First-principles data

Task: estimate the HSE06 result for the In_Si–Fe_i center in diamond cubic elemental silicon (Fd-3m) (charge 0, spin 3/2, about C2v symmetry, nucleus: Si with 4 Si at 2.34 to 2.36 Å, 4.57 Å from the atom with the most spin, mean of 4 alike) (remark: the isotropic part lacks core polarization).
Answer: ²⁹Si isotropic hyperfine coupling constant -4.29 MHz and anisotropic HF interaction constant b for ²⁹Si (defined by A∥ = a + 2b) -0.49 MHz